DFT results

r²SCAN run on Ca2AgRh3O8 [R3m, #160] finished: shear modulus = 36.1 GPa, Young modulus = 99.6 GPa, Poisson's coefficient ν = 0.38, theoretical density = 5.74 g/cm^3, bulk modulus under hydrostatic loading = 140 GPa, universal anisotropy index A^U = 1.3
r²SCAN run on YbRhO3 [Cmcm] finished: DOS(E_F) (with SOC) = 0.59 per eV per atom